Q: What does HSE06 on r²SCAN geometries give for an O atom (bonded to 1 In and 2 Ga; 3.61 Å from the defect) at an O vacancy (charge 0; the missing O was bonded to 3 Ga; nearest metals Ga at 1.9 Å, Ga at 2.2 Å, Ga at 2.4 Å, Ga at 2.6 Å and Ga at 3.9 Å) in amorphous In-Ga oxide (In:Ga = 1:5) (remark: such values missed their lab check; a learned potential made the glass)?
A: The ¹⁷O quadrupole coupling constant (C_Q) is 4.66 MHz.